Within r²SCAN+rVV10, the reaction Si-N + H2 → Si-H + H-N of one molecule with one Si-N bond in glassy Si4O5N2 (product, representative 1.71 Å bond, attacked Si with 1 O + 3 N neighbours, leaving N with 3 Si neighbours at 113° and 119° to the bond) (remark: a learned potential made the glass; the attacked bond doesn't fully break) is found to have a distance from the attacked Si to the leaving N of 1.95 Å, a distance from the attacked Si to the molecule's attacking H of 1.51 Å, a distance from the molecule's attacking H to the transferred H of 2.05 Å and a distance from the leaving N to the transferred H of 1.03 Å.